clean copper (111) surface, ordered monolayer of the phosphonic acid C11H26NO3P (R-PO(OH)2 → RPO3H* + ½ H2, R = 11-aminoundecyl), surface density 3.64 molecules per nm², 1 in each cell by rev-vdW-DF2 → number of tail bonds in the gauche conformation 0 per cell, mean number of adsorbate–substrate bonds 3 per molecule, mean d(O_mol–Cu_surf) 2.16 angstrom